Calculated properties

With r²SCAN+rVV10//rev-vdW-DF2, we obtain for cyclo[CCHCHCHCHCH]* → cyclo[CCCHCHCHCH]* + H* on Ru(10-11) (remark: not checked against measurements) a reaction energy (each species adsorbed separately) of -0.28 eV.
Calculations on cyclo[C(CHCH)CHCHCHCH]* → cyclo[C(CHC)CHCHCHCH]* + H* on Mo(110) with optB88-vdW//rev-vdW-DF2 (remark: not checked against measurements) yield a reaction energy (each species adsorbed separately) of -0.25 eV.